Formula  System  Theory  Remark  Quadrupole coupling C_Q of ¹¹⁵In [MHz]  Field-gradient asymmetry η
amorphous InGaZnO4 generated with a cooling rate of 3 K/ps  In atom (bonded to 5 O; to 6 O without the defect; 2.17 Å from the defect) at an O vacancy (charge +2; the missing O was bonded to 2 In and 1 Zn; nearest metals In at 2.2 Å, Zn at 2.5 Å, Ga at 2.9 Å, In at 3.4 Å and Zn at 3.5 Å)  r2SCAN  such values missed their lab check, which had only other elements; a learned potential made the glass  -262  0.38